Al(CH3)Cl(ads) → Al(CH3)(ads) + Cl(ads) on the Ru(0001) surface by rev-vdW-DF2 (remark: this method missed its lab check) → activation energy from the adsorbed reactant 0.01 eV
Ar + Hg system (two neutral atoms in free space), lowest-lying state found, measured from the free-atom dissociation limit by scalar-relativistic r²SCAN (remark: not checked against measurements) → V(r = 0.3 Å) 8342.2 eV, V(r = 0.35 Å) 5623.5 eV, V(r = 0.4 Å) 3901.9 eV, V(r = 0.45 Å) 2769.6 eV, V(r = 0.5 Å) 2016.0 eV, V(r = 0.6 Å) 1142.3 eV
gaseous (ethyldimethylamine)trihydridoaluminium (AlH3(NEtMe2)), Al atom (bonded to 3 H and N), free molecule by HSE06 ΔSCF on r²SCAN+rVV10 geometries (remark: its lab check passed, but lacked some of these elements; its calibration, in a metal, may not carry over) → Al 2p3/2 BE (vs. E_vac, one-point calibration to experiment) 78.35 eV
amorphous indium gallium zinc oxide (In:Ga:Zn = 1:4:1 in atomic ratio) with interstitial oxygen, charge 0, as a peroxide ion, with O bonded to Ga at 1.84 Å, Zn at 2.04 Å, and O bonded to In at 2.22 Å, Ga at 2.28 Å by r²SCAN (remark: a learned potential made the glass) → O–O bond length 1.497 Å, harmonic wavenumber of the highest localised defect vibration (host immobilised) 814 cm⁻¹, Bader charge averaged over those O atoms -0.72 e
breaking of the Si-N bond by OH⁻(aq) in SiN_x modeled as the cluster Si(NH2)3-NH2, extra explicit waters: 3, etchant: 1 M, mechanism: associative by ωB97M-V/SMD//B3LYP-D4 (remark: this method missed its lab check; in ωB97M-V/SMD it lies below a neighboring minimum, so is no barrier from that side) → G(TS3, Si-N breaking + H transfer) − G(separated reactants) at 25 °C 29.3 kJ mol⁻¹
gas-phase reaction BCl(NMe2)2 → BCl(NMe2) + NMe2 by a collision-limit estimate on r²SCAN-D4//PBE0-D3(BJ) (remark: not checked against measurements) → log10 k∞ (s⁻¹), upper bound, 200 °C -26.5, log10 k∞ (s⁻¹), upper bound, 300 °C -18.4, log10 k∞ (s⁻¹), upper bound, 400 °C -12.7
monoclinic hafnium(IV) oxide [No. 14], point defect Fe_i, charge -1, spin 1/2, about C1 symmetry, nucleus: O with 1 Fe at 2.02 Å and 3 Hf at 2.11 to 2.15 Å, 2.02 Å from the atom with the most spin by PBEsol on HSE06 geometries → isotropic ¹⁷O hyperfine constant A_iso -6.41 MHz, anisotropic ¹⁷O hyperfine coupling constant b (A∥ = a + 2b) -2.21 MHz, ¹⁷O NQCC -1.80 MHz, N↑ − N↓ in the atom's Voronoi cell 0.010 electrons
step in which adsorbed Al(CH3)2Cl and adsorbed TiBr4 react to give adsorbed Al(CH3)2BrCl and adsorbed TiBr3 on Al-terminated Al3Ti(110) by RPBE//rev-vdW-DF2 (remark: an adsorbate has partly split; the program warned about an electronic state; only an estimate, as no saddle converged) → reaction barrier referenced to the separately adsorbed reactants 0.47 eV
BH2Br(ads) → BHBr(ads) + H(ads) on the W(110) surface by rev-vdW-DF2 (remark: this method missed its lab check) → activation energy from the adsorbed reactant 0.48 eV, transition-state energy referenced to the vapour-phase reactant -2.60 eV
the reaction CH3NH* → CH2NH* + H* on Si-terminated C49-TiSi2(021) (axes a < c < b) by r²SCAN+rVV10//rev-vdW-DF2 (remark: the same calculation in rev-vdW-DF2 missed its lab check) → activation energy from the adsorbed reactant 1.59 eV
amorphous oxide with a metal composition of In:Ga:Zn = 3:2:1, Zn atom (bonded to 5 O; 3.98 Å from the defect) at interstitial H (charge -1; as H on metal; nearest metals In at 1.7 Å, In at 2.0 Å, Ga at 2.6 Å, Ga at 2.7 Å and Ga at 3.5 Å) by r²SCAN (remark: such values missed their lab check; a learned potential made the glass; usually not the lowest form at this charge; the sign means little, as η is near 1) → nuclear quadrupole coupling constant C_Q of ⁶⁷Zn 28.2 MHz, asymmetry parameter of the nuclear quadrupole interaction 0.99
F + Fe system (two neutral atoms in free space), classical trajectories on the repulsive branch of the lowest potential curve found, Fe impinging on stationary F, laboratory impact energy by scalar-relativistic r²SCAN (remark: not checked against measurements) → nuclear stopping cross section at 394 eV 326 eV Å², nuclear stopping cross section at 1182 eV 554 eV Å², nuclear stopping cross section at 3939 eV 925 eV Å², nuclear stopping cross section at 11818 eV 1240 eV Å²
reaction Co(iPr-amd)2(g) + 9 H2(g) → Co(s) + 4 HCN(g) + 12 CH4(g), iPr-amd: N,N'-diisopropylacetamidinate by optB88-vdW//rev-vdW-DF2 (remark: this method missed its lab check, putting depositions too far uphill) → electronic contribution to the reaction energy -2.50 eV, thermodynamic driving force as ΔG of reaction at 200 °C, each gas at 1 bar -7.25 eV, thermodynamic driving force as ΔG of reaction at 300 °C, each gas at 1 bar -8.33 eV, thermodynamic driving force as ΔG of reaction at 400 °C, each gas at 1 bar -9.36 eV
gas-phase reaction Cu(NEtMe) → CuH + MeN=CHMe by ωB97M-V//PBE0-D3(BJ) (remark: not checked against measurements) → molar enthalpy of reaction, Δ_rH_m, at 298 K 42.5 kJ mol⁻¹, ΔGr at 298 K and 1 bar 1 kJ mol⁻¹, ΔGr at 500 K and 1 bar -28 kJ mol⁻¹, ΔGr at 700 K and 1 bar -57 kJ mol⁻¹
diamond cubic elemental silicon [No. 227], point defect Au_Si, BTE-RTA, T = 300 K, q = -1, n_def = 1e20 cm⁻³, carrier-phonon scattering not included by r²SCAN + T-matrix and Boltzmann transport (remark: this method missed its lab check on dopants that give free carriers; rough, as its electronic state depends on the k-points; sensitive to a small gap between the defect's levels) → frequency up to which the spectral thermal conductivity integrates to 50% of κ_lat 3.8 THz, phonon MFP Λ at κ_cum/κL = 50% 56 nm
gaseous PtBr(CO), name: bromo(carbonyl)platinum by ωB97M-V//ωB97X-D3(BJ) → energy change on structural relaxation of the cation after vertical ionization -0.32 eV, ΔE_relax (anion, neutral geometry → anion geometry) -0.15 eV
Ta2O5 glass, one He atom, diffusion bottleneck of a single cell, in an Ta5O5 ring, centered 1.88 Å from the closest atom of the guest-free glass, closest contact d(He–O) = 2.15 Å by r²SCAN+rVV10 (remark: a learned potential made the glass) → hopping distance for the barrier crossing 3.4 Å, maximum net displacement of a glass atom in the jump over the barrier 0.2 Å, ETS − E(shallower site) for that single hop at coarser settings 0.06 eV, diffusion barrier of that individual hop from its more stable site, with coarser settings 0.74 eV
gas-phase reaction Al(SiMe3)Cl2 → AlCl2 + SiMe3 by a collision-limit estimate on PBE0-D3(BJ) (remark: not checked against measurements) → log10 k∞ (s⁻¹), upper bound, 200 °C -13.5, log10 k∞ (s⁻¹), upper bound, 300 °C -7.9, log10 k∞ (s⁻¹), upper bound, 400 °C -4.0
cubic ruthenium tetraoxide by r²SCAN+rVV10//rev-vdW-DF2 (remark: not checked against measurements) → formation energy from the elements -0.68 eV atom⁻¹ [experiment: RuO4 (phase not stated): formation enthalpy = -239.3 kJ/mol]
gas-phase reaction [La(vinyl)3]2 → 2 La(vinyl)3 by a collision-limit estimate on r²SCAN-D4//PBE0-D3(BJ) (remark: not checked against measurements) → log10 k∞ (s⁻¹), upper bound, 200 °C -0.1, log10 k∞ (s⁻¹), upper bound, 300 °C 3.4, log10 k∞ (s⁻¹), upper bound, 400 °C 5.8
gaseous SnH(OH)3⁻, doublet, anion of: hydridotrihydroxotin by ωB97X-D3(BJ) → distance from the tin centre to a ligand hydrogen atom 1.822 Å, shortest central atom–ligand distance d(Sn–O) 2.020 Å, maximum centre-to-ligand Sn–O distance 2.128 Å, H-Sn-O bond angle (min.) 94 °, maximum H–Sn–O valence angle 177 °, θ_min(O–Sn–O) 88 °
Mo [Im-3m], Ru on Mo's site at the 1/2⟨111⟩ edge dislocation, Burgers vector 1/2⟨111⟩, line along ⟨112⟩, glide plane (110), one defect per 7.7 Å of line by PBEsol → nearest-neighbor distance of Ru in the bulk 2.73 Å, Lowdin charge of Ru, bulk 0.14 e
Rh [Fm-3m], under a constant hydrostatic tension of 2 GPa, in shear on (111) along [11-2], other stresses relaxed, stress and strain counted from the hydrostatic state by r²SCAN → relative volume change at 17.5% shear strain 1.3 %
NMe3 adsorbed on α-cristobalite SiO2(101) with 4.9 single silanols per nm², 0.61 intact molecules per nm² by HSE06-D3//r²SCAN+rVV10 (remark: the same calculation in r2SCAN+rVV10 missed its lab check) → E_ads (negative for stable adsorption) -0.88 eV
SiFI3 adsorbed on δ-Ni2Si(100) (b < a < c setting) with Ni termination by detailed balance with unit sticking on optB88-vdW//rev-vdW-DF2 (remark: the same calculation in rev-vdW-DF2 missed its lab check on binding energies) → desorption rate constant at 200 °C, log10(k/s⁻¹) -1.3, desorption rate constant at 300 °C, log10(k/s⁻¹) 1.9, desorption rate constant at 400 °C, log10(k/s⁻¹) 4.1
gaseous GeCl3(NHMe), name: trichloro(methylamino)germane by binary-encounter-Bethe (BEB) theory on Hartree-Fock orbitals with an ωB97M-V threshold (remark: not checked against measurements) → electron-impact total ionization cross section (TICS) at 70 eV 16.4 Å², electron-impact total ionization cross section (TICS) at 100 eV 15.9 Å², electron-impact total ionization cross section (TICS) at 200 eV 12.5 Å², electron-impact total ionization cross section (TICS) at 500 eV 7.23 Å², electron-impact total ionization cross section (TICS) at 1000 eV 4.35 Å²
the aqueous oxidation of the Si-As bond of Si(OH)3-AsH2 (a cluster model of arsenic-doped silicon) by peracetic acid, 3 further explicit waters, etchant at 1 mol/L, multistep oxidation by ωB97M-V/C-PCM//B3LYP-D4 (remark: this method missed its lab check) → relative free energy of the product complex (PC) at 25 °C, with the sum of the isolated reactants set to zero -381.0 kJ mol⁻¹
an isolated pair of neutral H and Kr atoms, lowest electronic state found, spin-unrestricted by scalar-relativistic r²SCAN → difference between the numbers of majority- and minority-spin electrons at 0.6 Å 1, difference between the numbers of majority- and minority-spin electrons at 0.7 Å 1, difference between the numbers of majority- and minority-spin electrons at 0.8 Å 1, difference between the numbers of majority- and minority-spin electrons at 0.9 Å 1, difference between the numbers of majority- and minority-spin electrons at 1 Å 1, difference between the numbers of majority- and minority-spin electrons at 1.1 Å 1
organosilicate glass (SiCOH) with CH2 as a quarter of its bridges (modelled as Si32C16O48H32), one HF molecule, at one cell's lowest site, centred 2.03 Å from the nearest atom of the undisturbed glass, closest contact H to O 1.55 Å, at rest by r²SCAN+rVV10 (remark: the glass is a bond-switching model) → maximum guest harmonic frequency in the frozen-host approximation 3260 cm⁻¹, 2nd largest harmonic wavenumber of the guest species with the host immobilized 890 cm⁻¹, 3rd highest harmonic eigenfrequency of the guest with the glass immobilised 760 cm⁻¹, 4th highest harmonic normal-mode frequency of the gas species with the glass network fixed 250 cm⁻¹, 5th highest harmonic normal-mode frequency of the gas species with the glass network fixed 60 cm⁻¹, 6th highest harmonic normal-mode frequency of the gas species with the glass network fixed 50 cm⁻¹
Ne + Os system (two neutral atoms in free space), most stable electronic state found within the spin-unrestricted approach by scalar-relativistic r²SCAN → expectation value of S² at a separation of 2 Å 6.01, expectation value of S² at a separation of 2.2 Å 6.01, expectation value of S² at a separation of 2.4 Å 6.02, expectation value of S² at a separation of 2.6 Å 6.02, expectation value of S² at a separation of 2.8 Å 6.02, expectation value of S² at a separation of 3 Å 6.02
bilayer of MoSSe (Se-Mo-S from the bottom) on MoSSe (S-Mo-Se from the bottom) in AbA AbA stacking, stacking listed bottom to top, anions in uppercase by rev-vdW-DF2 (remark: not checked against measurements; sensitive to the choice of valence shells) → relative energy with respect to AbA BcB stacking 67.82 meV per unit cell, vdW gap d_vdW (atomic plane to atomic plane) 3.798 Å
gas-phase dissociative ionization e⁻ + Hacnac → acnac⁺ (rearranged) + H + 2 e⁻, parent molecule: 4-methylamino-3-penten-2-one, acnac: the neutral radical of the 4-methylamino-3-penten-2-onato ligand by B2GP-PLYP-D3(BJ)//ωB97X-D3(BJ) (remark: this method's mean absolute error is over its lab check's limit) → thermochemical threshold at 0 K 10.08 eV